Relaxed structures from a DFT study of interstitial H near the interface of GeO2 on Ge(110)

They can include metastable forms and reference structures, such as a clean host or a free molecule. Learned potentials proposed many of the starting structures, and made any amorphous part.

A periodic cell (Ge127H5O71, net moment 1 μB), relaxed in r2SCAN:
203
Lattice="11.3532 0 0 0 12.0419 0 -0.2367 0.3268 27.2834" pbc="T T T"
Ge 2.776 2.114 0.698
Ge 8.465 6.132 0.734
Ge 2.62 6.175 0.772
Ge 2.657 10.083 0.803
Ge 8.399 10.128 0.792
Ge 1.338 0.14 0.858
Ge 7.084 0.133 0.911
Ge 8.652 1.965 0.947
Ge 7.245 3.991 0.882
Ge 1.324 4.081 0.891
Ge 1.187 8.143 1.037
Ge 7.058 8.12 1.032
Ge 4.252 2.126 2.711
Ge 4.237 6.111 2.722
Ge 5.587 0.077 2.829
Ge 5.715 4.106 2.825
Ge 9.872 6.112 2.816
Ge 4.168 10.107 2.811
Ge 9.816 10.149 2.831
Ge -0.009 0.053 2.915
Ge -0.013 4.133 2.94
Ge 9.996 2.094 2.95
Ge 5.632 8.122 2.988
Ge 11.225 8.147 3.041
Ge 7.018 0.095 4.838
Ge 2.82 2.107 4.761
Ge 2.841 6.111 4.798
Ge 1.42 0.074 4.888
Ge 8.464 2.096 4.865
Ge 1.417 4.12 4.902
Ge 7.047 4.108 4.88
Ge 8.465 6.109 4.854
Ge 1.394 8.107 4.937
Ge 2.814 10.108 4.863
Ge 8.447 10.146 4.862
Ge 7.051 8.119 4.971
Ge 4.206 2.104 6.812
Ge 4.23 6.119 6.847
Ge -0.034 0.094 6.872
Ge 5.628 0.102 6.85
Ge 9.9 2.1 6.86
Ge -0.032 4.112 6.886
Ge 5.637 4.106 6.877
Ge 9.893 6.11 6.872
Ge -0.041 8.114 6.914
Ge 4.23 10.118 6.869
Ge 9.895 10.126 6.851
Ge 5.649 8.117 6.972
Ge 2.778 2.104 8.825
Ge 7.076 12.138 8.828
Ge 8.494 2.105 8.865
Ge 1.375 4.124 8.896
Ge 7.071 4.106 8.873
Ge 2.804 6.12 8.857
Ge 8.495 6.112 8.91
Ge 1.372 8.109 8.909
Ge 2.788 10.121 8.858
Ge 8.484 10.12 8.868
Ge 1.368 12.131 8.883
Ge 7.072 8.107 8.976
Ge 4.217 2.098 10.81
Ge 5.628 4.104 10.85
Ge 4.246 10.11 10.826
Ge 5.635 12.131 10.799
Ge 9.918 2.133 10.865
Ge -0.032 4.139 10.914
Ge 4.216 6.104 10.878
Ge -0.019 8.12 10.931
Ge 9.901 10.105 10.869
Ge -0.051 12.13 10.894
Ge 9.866 6.126 10.97
Ge 5.646 8.107 10.997
Ge 7.159 12.137 12.702
Ge 2.79 2.076 12.806
Ge 8.465 2.139 12.826
Ge 1.372 4.086 12.929
Ge 6.947 4.105 12.906
Ge 2.81 6.105 12.9
Ge 1.467 8.148 12.902
Ge 8.492 10.084 12.867
Ge 2.924 10.15 12.86
Ge 1.424 12.086 12.855
Ge 8.379 6.116 12.986
Ge 6.985 8.151 13.104
Ge 5.871 0.266 14.713
Ge 4.195 2.035 14.803
Ge 9.867 1.955 14.818
Ge -0.026 8.079 14.839
Ge -0.052 12.017 14.805
Ge 11.201 4.017 14.886
Ge 5.452 4.141 14.904
Ge 9.907 6.092 14.921
Ge 9.897 10.045 14.854
Ge 4.374 10.376 14.869
Ge 4.147 6.24 14.978
Ge 5.521 8.255 15.221
O 7.033 0.371 16.102
O 3.081 1.632 16.142
O 6.767 3.966 16.099
H 9.005 10.035 16.096
O 3.117 10.691 16.076
O 2.991 6.21 16.336
O 0.859 4.073 16.357
O 0.802 8.141 16.42
O 0.766 11.954 16.387
O 9.071 6.383 16.482
Ge 8.474 1.244 16.687
Ge 2.46 12.155 16.758
O 6.133 8.149 16.905
H 6.338 11.437 17.224
Ge 2.035 7.303 17.303
O 5.616 10.89 17.602
O 11.139 1.935 17.774
Ge 6.925 3.713 17.82
O 9.225 12.077 17.767
O 8.03 2.387 17.949
Ge 0.253 3.594 17.925
Ge 9.143 5.845 18.142
O 2.964 8.55 18.082
Ge 6.102 9.345 18.218
O 10.257 4.554 18.441
O 7.565 5.169 18.532
O 2.738 12.26 18.468
O 5.439 3.202 18.585
O 1.306 6.343 18.568
Ge 10.417 0.741 18.841
O 7.723 9.313 18.88
O 1.544 3.611 19.084
O 9.491 7.154 19.255
O 3.844 5.295 19.449
O 0.137 11.536 19.422
Ge 2.104 5.173 19.607
O 5.093 9.101 19.625
Ge 3.38 8.887 19.748
Ge 1.825 11.714 19.85
Ge 4.804 3.952 20.028
Ge 8.27 8.136 20.042
O 9.888 1.691 20.197
O 2.437 10.189 20.417
O 6.934 7.096 20.459
O 3.16 7.616 20.911
O 3.674 3.064 20.996
O 6.172 4.36 21.022
O 1.953 0.829 21.145
H 10.287 5.244 21.194
O 1.545 5.404 21.238
O 7.548 0.664 21.322
O 8.785 8.957 21.505
O 4.691 0.491 21.644
Ge 9.001 1.566 21.672
Ge 6.681 5.889 21.666
Ge 3.351 1.586 21.853
Ge 1.994 6.911 21.987
O 8.608 3.177 22.147
O 0.559 7.885 22.181
O 6.278 10.37 22.233
Ge 6.243 12.123 22.324
O 5.33 6.504 22.604
O 8.06 5.719 22.738
Ge 7.718 9.527 22.791
O 10.04 0.965 22.934
O 0.008 10.517 23.001
O 2.883 1.89 23.509
Ge 8.612 4.241 23.511
O 2.691 6.477 23.529
Ge 0.24 8.897 23.561
O 8.545 10.75 23.696
Ge 10.113 11.489 23.754
O 6.403 0.767 23.93
O 7.219 8.262 23.865
Ge 5.734 7.364 24.056
O 10.2 4.505 24.189
O 4.571 3.895 24.361
O 10.136 8.369 24.416
O 4.436 8.431 24.578
O 7.451 3.756 24.734
O 1.566 8.743 24.723
Ge 3.068 3.088 24.77
O 1.762 4.264 24.832
Ge 2.042 7.057 25.031
H 3.998 12.286 24.985
O 0.209 2.14 25.176
Ge 0.079 3.896 25.27
Ge 5.938 4.466 25.279
O 6.092 6.202 25.3
Ge 5.466 12.206 25.302
O 10.508 11.632 25.439
O 0.444 6.378 25.483
O 5.996 10.54 25.602
Ge 10.44 7.451 25.882
Ge 4.76 9.377 26.026
O 3.241 2.296 26.329
Ge 10.866 1.043 26.366
O 9.068 6.537 26.42
O 3.088 6.755 26.393
O 3.377 10.291 26.574
O 5.941 1.013 26.749
O 9.336 1.836 26.765
H 9.042 10.416 26.834
O 5.708 4.074 26.956
O 11.109 4.237 26.971
O 5.397 8.31 27.23
O 10.926 8.54 27.161

A periodic cell (Ge127H5O71, net moment 1 μB), relaxed in r2SCAN:
203
Lattice="11.3532 0 0 0 12.0419 0 -0.2367 0.3268 27.2834" pbc="T T T"
Ge 2.785 2.102 0.642
Ge 8.524 6.113 0.707
Ge 7.276 3.969 0.84
Ge 1.31 4.062 0.811
Ge 2.601 6.165 0.753
Ge 8.409 10.107 0.809
Ge 1.366 0.107 0.886
Ge 7.07 0.105 0.882
Ge 8.66 1.922 0.926
Ge 2.69 10.06 0.893
Ge 1.215 8.139 1.095
Ge 7.106 8.082 1.052
Ge 4.245 2.135 2.677
Ge 4.231 6.095 2.703
Ge 5.599 0.091 2.819
Ge 5.734 4.101 2.789
Ge 9.88 6.082 2.806
Ge 9.815 10.152 2.845
Ge 0.006 0.039 2.931
Ge 9.996 2.074 2.936
Ge 0.001 4.11 2.891
Ge 4.208 10.111 2.852
Ge 5.633 8.097 2.972
Ge 11.199 8.132 3.051
Ge 7.018 0.102 4.835
Ge 2.834 2.098 4.752
Ge 2.843 6.093 4.787
Ge 8.467 6.091 4.846
Ge 1.43 0.073 4.899
Ge 8.472 2.091 4.861
Ge 1.419 4.104 4.873
Ge 7.045 4.099 4.863
Ge 1.398 8.093 4.93
Ge 2.817 10.099 4.877
Ge 8.436 10.141 4.865
Ge 7.053 8.105 4.955
Ge 5.627 0.1 6.848
Ge 4.204 2.106 6.814
Ge 4.229 6.112 6.843
Ge 9.895 10.122 6.848
Ge -0.032 0.086 6.877
Ge 9.905 2.099 6.857
Ge -0.027 4.107 6.869
Ge 5.639 4.099 6.869
Ge 9.895 6.106 6.87
Ge -0.037 8.106 6.91
Ge 4.237 10.111 6.877
Ge 5.654 8.103 6.961
Ge 2.778 2.1 8.829
Ge 7.078 12.137 8.822
Ge 8.496 2.103 8.859
Ge 1.371 4.121 8.89
Ge 7.072 4.106 8.867
Ge 2.804 6.111 8.855
Ge 8.503 6.103 8.911
Ge 1.374 8.104 8.905
Ge 2.792 10.114 8.862
Ge 8.486 10.113 8.866
Ge 1.371 12.128 8.886
Ge 7.075 8.101 8.966
Ge 4.216 2.1 10.816
Ge 5.629 4.104 10.847
Ge 4.252 10.106 10.827
Ge 5.635 12.131 10.793
Ge 9.921 2.134 10.86
Ge -0.034 4.143 10.915
Ge 4.215 6.105 10.88
Ge -0.016 8.113 10.928
Ge 9.905 10.102 10.866
Ge -0.051 12.127 10.893
Ge 9.861 6.131 10.982
Ge 5.651 8.1 10.992
Ge 7.161 12.136 12.693
Ge 2.788 2.078 12.812
Ge 8.463 2.139 12.818
Ge 1.371 4.09 12.933
Ge 6.948 4.108 12.903
Ge 2.819 6.104 12.91
Ge 1.465 8.143 12.899
Ge 2.918 10.148 12.853
Ge 8.493 10.081 12.862
Ge 1.423 12.088 12.852
Ge 8.378 6.117 13.004
Ge 6.983 8.155 13.103
Ge 5.861 0.27 14.692
Ge 9.869 1.948 14.805
Ge 4.194 2.047 14.8
Ge -0.029 8.071 14.834
Ge 4.367 10.381 14.847
Ge -0.049 12.007 14.803
Ge 11.193 4.014 14.886
Ge 5.459 4.148 14.902
Ge 9.9 6.089 14.942
Ge 9.894 10.038 14.85
Ge 4.162 6.254 14.985
Ge 5.537 8.274 15.222
O 7.018 0.377 16.091
O 6.775 3.982 16.107
H 9.001 10.019 16.092
O 3.153 10.693 16.102
O 3.094 1.641 16.154
O 0.821 4.083 16.382
O 3.012 6.198 16.356
O 0.815 8.149 16.41
O 0.777 11.954 16.383
O 9.111 6.355 16.539
Ge 8.467 1.237 16.667
Ge 2.472 12.159 16.749
O 6.163 8.224 16.91
H 6.332 11.498 17.224
Ge 2.043 7.306 17.288
O 5.649 10.984 17.711
O 9.202 12.056 17.748
O 11.13 1.916 17.792
Ge 6.931 3.701 17.819
O 8.034 2.373 17.947
Ge 0.24 3.573 17.944
O 2.972 8.559 18.065
Ge 9.161 5.811 18.191
Ge 6.123 9.406 18.227
O 2.731 0.223 18.466
O 5.438 3.196 18.582
O 10.282 4.539 18.551
O 7.578 5.135 18.571
O 1.312 6.363 18.569
Ge 10.402 0.694 18.819
O 7.741 9.33 18.913
O 1.561 3.602 19.075
O 9.48 7.118 19.324
O 0.122 11.478 19.377
O 3.841 5.306 19.467
Ge 2.097 5.172 19.585
O 5.102 9.125 19.623
Ge 3.392 8.911 19.719
Ge 1.799 11.698 19.82
Ge 4.79 3.943 20.015
Ge 8.245 8.119 20.049
O 9.909 1.596 20.222
O 6.887 7.087 20.43
O 2.428 10.188 20.411
O 3.173 7.649 20.9
O 3.648 3.067 20.98
O 6.142 4.338 21.048
O 1.891 0.828 21.111
O 1.513 5.429 21.213
O 7.479 0.726 21.309
O 4.636 0.463 21.541
Ge 6.664 5.879 21.635
O 8.722 8.896 21.555
Ge 8.956 1.587 21.651
Ge 3.31 1.568 21.789
Ge 1.972 6.943 21.922
O 8.671 3.251 22.032
O 0.533 7.911 22.155
O 6.221 10.378 22.184
Ge 6.171 12.133 22.272
O 5.316 6.511 22.582
O 8.047 5.746 22.724
Ge 7.641 9.539 22.783
O -0.083 10.607 22.882
O 9.888 1.04 23.026
Ge 8.611 4.243 23.447
O 2.911 1.847 23.465
O 2.653 6.521 23.483
Ge 0.256 9.015 23.468
O 8.455 10.786 23.66
Ge 10.028 11.512 23.736
O 6.261 0.79 23.879
O 7.113 8.334 23.929
Ge 5.727 7.303 24.057
O 10.212 4.457 24.168
O 4.524 3.948 24.312
O 10.168 8.506 24.37
O 1.668 9.015 24.547
O 7.436 3.707 24.634
H 0.327 6.069 24.556
O 4.322 8.319 24.641
Ge 3.037 3.087 24.689
O 1.646 4.168 24.664
Ge 2.478 7.494 24.901
H 3.889 12.249 25.016
O 0.228 1.935 25.17
Ge 0.038 3.656 25.211
Ge 5.932 4.401 25.233
O 6.105 6.143 25.277
O 0.559 6.651 25.298
Ge 5.37 12.195 25.263
O 5.926 10.514 25.446
O 10.447 11.518 25.422
Ge 10.451 7.624 25.853
Ge 4.792 9.366 26.072
O 3.23 2.326 26.254
Ge 10.855 0.881 26.405
O 9.135 6.643 26.373
O 3.082 6.879 26.399
O 3.379 10.197 26.626
O 5.9 0.946 26.716
O 9.393 1.819 26.752
O -0.222 4.281 26.83
H 9.03 10.376 26.835
O 5.744 4.003 26.906
O 5.552 8.236 27.11
O 11.095 8.664 27.066

A periodic cell (Ge127H5O71, charge -1), relaxed in r2SCAN:
203
Lattice="11.3532 0 0 0 12.0419 0 -0.2367 0.3268 27.2834" pbc="T T T"
Ge 1.185 0.15 0.727
Ge 2.573 6.099 0.67
Ge 2.573 10.104 0.667
Ge 2.716 2.049 0.761
Ge 8.354 6.16 0.795
Ge 8.326 10.13 0.779
Ge 7.079 0.172 0.942
Ge 7.133 4.039 0.878
Ge 1.153 8.106 0.865
Ge 8.573 2.059 0.987
Ge 1.317 4.024 1.048
Ge 6.933 8.148 1.003
Ge 4.221 2.083 2.731
Ge 4.158 6.106 2.677
Ge 4.067 10.113 2.745
Ge 5.55 0.043 2.829
Ge 11.278 0.049 2.848
Ge 5.627 4.105 2.817
Ge 9.846 6.136 2.815
Ge 9.779 10.121 2.797
Ge 11.248 8.15 2.944
Ge 9.956 2.11 2.96
Ge 11.292 4.142 3.03
Ge 5.534 8.129 2.967
Ge 1.363 0.075 4.836
Ge 6.995 0.073 4.827
Ge 2.776 2.101 4.759
Ge 7.011 4.11 4.845
Ge 2.808 6.121 4.78
Ge 8.426 6.121 4.837
Ge 2.768 10.119 4.829
Ge 8.429 10.128 4.842
Ge 8.421 2.091 4.859
Ge 1.358 8.112 4.893
Ge 6.998 8.126 4.933
Ge 1.395 4.13 4.953
Ge 5.609 0.099 6.836
Ge 11.288 0.098 6.839
Ge 4.186 2.104 6.794
Ge 9.87 2.105 6.849
Ge 4.208 6.127 6.824
Ge 4.199 10.125 6.837
Ge 9.872 10.124 6.834
Ge -0.061 4.118 6.914
Ge 5.614 4.113 6.85
Ge 9.865 6.119 6.855
Ge -0.06 8.118 6.884
Ge 5.624 8.126 6.95
Ge 2.768 2.111 8.81
Ge 7.057 4.116 8.844
Ge 2.794 6.129 8.842
Ge 2.776 10.131 8.837
Ge 1.352 12.139 8.85
Ge 7.066 12.145 8.811
Ge 8.48 2.114 8.857
Ge 1.364 4.133 8.909
Ge 8.482 6.124 8.894
Ge 1.36 8.117 8.884
Ge 8.474 10.127 8.856
Ge 7.056 8.118 8.951
Ge 4.217 2.108 10.789
Ge 5.627 4.119 10.822
Ge 4.245 10.125 10.807
Ge 5.641 12.143 10.785
Ge 9.917 2.147 10.852
Ge -0.032 4.152 10.929
Ge 4.215 6.119 10.86
Ge 9.866 6.141 10.949
Ge -0.015 8.133 10.919
Ge 9.899 10.115 10.855
Ge -0.054 12.141 10.869
Ge 5.647 8.121 10.978
Ge 7.178 12.155 12.683
Ge 2.795 2.087 12.782
Ge 8.482 2.162 12.821
Ge 1.429 12.098 12.826
Ge 1.387 4.103 12.939
Ge 6.959 4.125 12.869
Ge 2.823 6.121 12.889
Ge 1.485 8.17 12.89
Ge 8.507 10.095 12.864
Ge 2.941 10.172 12.851
Ge 8.401 6.131 12.969
Ge 6.996 8.163 13.082
Ge 5.895 0.302 14.689
Ge 9.906 1.996 14.808
Ge 4.206 2.061 14.77
Ge 0.021 8.099 14.849
Ge -0.041 12.041 14.78
Ge -0.093 4.042 14.928
Ge 5.469 4.157 14.86
Ge 9.953 6.112 14.894
Ge 9.922 10.059 14.852
Ge 4.399 10.409 14.866
Ge 4.164 6.253 14.964
Ge 5.531 8.271 15.188
O 7.101 0.421 16.041
O 6.798 3.924 16.026
O 3.088 1.675 16.109
H 9.033 10.059 16.097
O 3.141 10.735 16.069
O 3.025 6.207 16.335
O 0.911 4.106 16.408
O 9.114 6.44 16.438
O 0.847 8.125 16.436
O 0.779 11.991 16.36
Ge 8.523 1.293 16.674
Ge 2.47 12.201 16.735
O 6.169 8.14 16.858
H 6.447 11.454 17.109
Ge 2.1 7.311 17.322
O 5.721 10.887 17.452
O -0.119 1.974 17.843
Ge 6.921 3.727 17.762
O 9.27 12.136 17.762
O 8.054 2.428 17.928
Ge 0.303 3.647 17.988
O 3.077 8.554 18.049
Ge 9.15 5.862 18.086
Ge 6.199 9.369 18.14
O 2.748 0.276 18.443
O 10.24 4.556 18.394
O 7.546 5.221 18.397
O 5.413 3.198 18.468
O 1.407 6.388 18.634
O 7.816 9.287 18.789
Ge 10.428 0.805 18.878
O 1.524 3.703 19.221
O 9.532 7.128 19.226
O 0.146 11.588 19.439
O 3.933 5.257 19.48
O 5.194 9.26 19.56
Ge 2.202 5.237 19.703
Ge 3.497 8.964 19.702
Ge 1.844 11.755 19.828
Ge 4.907 3.894 20.004
Ge 8.303 8.115 19.997
O 9.805 1.773 20.186
O 2.488 10.226 20.343
O 6.954 7.075 20.38
O 6.415 4.258 20.785
O 3.446 7.7 20.889
O 3.824 3.006 21.028
O 1.965 0.872 21.117
O 7.258 1.21 21.316
O 1.766 5.55 21.361
O 8.819 8.934 21.446
Ge 6.8 5.803 21.555
Ge 8.953 1.498 21.671
Ge 3.324 1.601 21.925
O 4.587 0.405 21.97
O 6.522 10.548 22.038
Ge 2.343 7.046 22.068
O 1.019 8.173 22.228
Ge 6.274 12.24 22.349
O 8.313 5.505 22.389
O 9.66 12.112 22.359
O 5.338 6.021 22.457
O 9.238 2.819 22.737
Ge 7.649 9.38 22.707
O 6.823 7.967 23.226
O 2.679 1.962 23.508
Ge 8.681 4.246 23.547
O 0.09 10.411 23.533
O 3.282 6.738 23.558
H 1.028 6.175 23.705
Ge 5.231 7.255 23.75
Ge 0.389 8.726 23.765
Ge 9.91 11.202 23.809
O 6.655 0.67 23.996
O 8.556 10.117 23.998
O 10.261 7.901 24.302
O 4.517 3.768 24.365
O 4.513 8.765 24.384
O 10.066 4.788 24.462
O 7.314 3.899 24.577
Ge 2.996 3.058 24.831
H 4.157 0.339 24.892
Ge 1.922 6.551 24.916
O 1.76 4.318 24.964
O 1.534 8.338 25.035
O 0.022 2.355 25.07
O 5.755 6.312 25.142
Ge 5.824 4.582 25.194
Ge 5.593 12.246 25.332
O 10.029 11.928 25.365
Ge 0 4.115 25.461
O 6.054 10.599 25.778
Ge 10.363 7.237 25.916
O 0.335 6.056 25.984
Ge 4.755 9.43 25.959
Ge 10.682 1.251 26.249
O 3.039 6.397 26.302
O 3.138 2.233 26.367
O 8.871 6.524 26.451
O 3.378 10.389 26.504
O 9.17 2.017 26.749
O 5.965 1.102 26.779
H 8.975 10.393 26.831
O 5.668 4.181 26.886
O 10.793 8.461 27.111
O 11.089 3.92 27.211
O 5.268 8.324 27.199

A periodic cell (Ge127H5O71, charge -1), relaxed in r2SCAN:
203
Lattice="11.3532 0 0 0 12.0419 0 -0.2367 0.3268 27.2834" pbc="T T T"
Ge 2.756 2.095 0.703
Ge 2.565 10.019 0.704
Ge 1.308 0.129 0.828
Ge 2.644 6.138 0.776
Ge 1.076 8.018 0.824
Ge 8.399 10.108 0.785
Ge 7.128 0.145 0.895
Ge 1.319 4.079 0.906
Ge 8.42 6.139 0.875
Ge 8.639 2.023 0.986
Ge 7.206 4.022 0.967
Ge 7.02 8.129 1.081
Ge 4.216 2.096 2.721
Ge 4.227 6.098 2.738
Ge 5.556 0.043 2.777
Ge 4.079 10.087 2.764
Ge 9.817 10.128 2.82
Ge -0.02 0.044 2.901
Ge 5.662 4.071 2.865
Ge 9.871 6.118 2.876
Ge 11.252 8.138 2.946
Ge 9.989 2.087 2.978
Ge 11.325 4.126 2.95
Ge 5.576 8.138 3.008
Ge 6.989 0.07 4.804
Ge 2.794 2.085 4.768
Ge 2.818 6.107 4.796
Ge 8.436 10.132 4.848
Ge 1.388 0.061 4.89
Ge 8.437 2.076 4.871
Ge 1.406 4.109 4.905
Ge 7.031 4.096 4.891
Ge 8.445 6.104 4.88
Ge 1.375 8.106 4.886
Ge 2.791 10.107 4.855
Ge 7.026 8.116 4.972
Ge 5.615 0.089 6.832
Ge 4.191 2.091 6.808
Ge 4.213 6.112 6.842
Ge 9.873 10.116 6.844
Ge -0.06 0.084 6.872
Ge 9.874 2.089 6.865
Ge -0.055 4.102 6.882
Ge 5.618 4.098 6.881
Ge 9.872 6.104 6.884
Ge -0.058 8.107 6.876
Ge 4.211 10.111 6.86
Ge 5.631 8.112 6.974
Ge 2.762 2.096 8.818
Ge 2.785 6.114 8.849
Ge 7.06 12.131 8.815
Ge 8.475 2.1 8.87
Ge 1.356 4.116 8.89
Ge 7.052 4.101 8.875
Ge 8.479 6.107 8.917
Ge 1.353 8.105 8.88
Ge 2.772 10.116 8.851
Ge 8.468 10.112 8.863
Ge 1.349 12.124 8.88
Ge 7.052 8.102 8.977
Ge 4.2 2.093 10.803
Ge 5.612 4.101 10.848
Ge 4.228 10.109 10.825
Ge 5.622 12.128 10.786
Ge 9.902 2.128 10.87
Ge -0.044 4.133 10.913
Ge 4.198 6.101 10.871
Ge -0.032 8.116 10.909
Ge 9.885 10.101 10.863
Ge -0.067 12.126 10.892
Ge 9.854 6.122 10.966
Ge 5.628 8.104 10.996
Ge 7.146 12.139 12.692
Ge 2.779 2.068 12.799
Ge 8.459 2.138 12.838
Ge 1.364 4.083 12.926
Ge 6.937 4.102 12.9
Ge 2.8 6.104 12.894
Ge 1.453 8.146 12.881
Ge 8.476 10.082 12.861
Ge 2.904 10.152 12.86
Ge 1.4 12.087 12.857
Ge 8.373 6.113 12.978
Ge 6.974 8.146 13.097
Ge 5.866 0.258 14.706
Ge 4.185 2.029 14.794
Ge 9.857 1.972 14.842
Ge -0.035 8.088 14.82
Ge 9.879 10.048 14.848
Ge -0.072 12.021 14.813
Ge 11.21 4.025 14.895
Ge 5.443 4.135 14.894
Ge 9.902 6.097 14.908
Ge 4.362 10.373 14.867
Ge 4.14 6.236 14.97
Ge 5.516 8.251 15.21
O 7.066 0.328 16.067
O 3.051 1.633 16.118
O 6.755 3.932 16.088
H 8.992 10.023 16.093
O 3.137 10.696 16.102
O 2.983 6.203 16.327
O 0.886 4.076 16.356
O 9.034 6.401 16.447
O 0.826 8.17 16.382
O 0.761 11.915 16.384
Ge 8.458 1.248 16.704
Ge 2.45 12.158 16.759
O 6.14 8.145 16.889
H 6.364 11.421 17.198
Ge 2.03 7.308 17.284
O 5.643 10.889 17.601
O 11.195 1.928 17.754
Ge 6.875 3.703 17.818
O 9.25 12.093 17.765
Ge 0.257 3.6 17.918
O 7.925 2.336 17.978
Ge 9.112 5.832 18.097
O 2.984 8.535 18.061
Ge 6.126 9.339 18.205
O 10.186 4.497 18.332
O 2.731 0.256 18.465
O 7.535 5.164 18.497
O 1.253 6.358 18.526
O 5.355 3.26 18.554
Ge 10.443 0.764 18.837
O 7.756 9.3 18.842
O 1.472 3.665 19.151
O 9.508 7.118 19.217
O 3.762 5.32 19.486
O 0.153 11.564 19.45
Ge 2.02 5.243 19.649
O 5.113 9.099 19.607
Ge 3.399 8.89 19.725
Ge 1.848 11.734 19.862
Ge 4.745 3.981 20.028
Ge 8.3 8.118 20.006
O 9.894 1.755 20.152
O 6.955 7.084 20.39
O 2.464 10.197 20.384
O 3.15 7.621 20.876
O 3.666 3.057 21.015
O 6.133 4.391 20.985
O 2.014 0.815 21.176
O 1.408 5.549 21.244
O 7.629 0.598 21.272
O 8.852 8.917 21.457
O 4.772 0.494 21.64
Ge 6.708 5.897 21.624
Ge 9.044 1.557 21.651
Ge 3.417 1.568 21.884
Ge 1.994 7.004 22.022
O 8.485 3.108 22.146
O 6.362 10.336 22.236
O 0.661 8.073 22.332
Ge 6.33 12.092 22.301
O 8.13 5.682 22.619
O 5.416 6.585 22.582
O 10.185 1 22.842
Ge 7.843 9.533 22.768
O 0.33 10.708 23.222
O 2.971 1.861 23.545
Ge 8.664 4.224 23.466
O 2.786 6.501 23.492
O 8.685 10.845 23.505
Ge 0.426 9.055 23.775
Ge 10.248 11.567 23.756
O 6.505 0.741 23.904
O 7.353 8.284 23.874
O 10.318 4.266 23.983
Ge 5.833 7.422 24.045
H 9.478 6.543 24.349
O 4.69 3.834 24.375
O 4.542 8.496 24.551
O 10.272 8.787 24.579
Ge 3.166 3.069 24.804
O 7.544 3.833 24.754
O 1.917 4.295 24.82
O 1.706 8.63 24.917
Ge 2.047 6.882 25.026
H 4.096 12.3 24.965
Ge 0.183 4.078 25.234
O 0.408 6.209 25.233
O 0.342 2.277 25.267
Ge 6.016 4.504 25.293
O 6.111 6.242 25.283
Ge 5.563 12.219 25.287
Ge 10.162 7.214 25.535
O 10.377 11.821 25.466
O 6.068 10.559 25.654
Ge 4.798 9.408 26.028
Ge 10.863 1.205 26.372
O 3.311 2.294 26.374
O 3.107 6.572 26.383
O 8.904 6.422 26.572
O 3.436 10.36 26.573
O 6.056 1.063 26.704
O 9.353 2.02 26.799
H 9.063 10.329 26.844
O 5.744 4.125 26.966
O -0.208 4.33 26.952
O 10.821 8.086 27.049
O 5.379 8.32 27.245
